Calculated properties

r2SCAN gives Co2 Ge1 Zr1 [Fm-3m] an E_f of -0.42 eV per atom.
PBE gives Ba3 Bi3 La1 [R3c] (spin-paired calculation) an atomic volume of 41.4 Å³ per atom.
r2SCAN+rVV10 predicts that Li2SnTe3 [C2/m] has a calculated density of 5.36 g/cm^3, an energy relative to competing phases of 66 meV/atom and a cohesive energy of the solid of 2.99 eV per atom.
r2SCAN predicts that HfMoB4 [Immm] has an E_f of -0.70 eV per atom.